HSE06 predicts that Si hopping along Si³⁺-O-Si⁴⁺ at a Si(001)/SiO2 interface, model B (across 1: Si-O-Si 123°) at +3.0% strain has a formation energy E$_{f}$ relative to the atom in bulk crystalline Si of 2.73 eV and an energy difference for the hop (final minus initial) of 0.355 eV.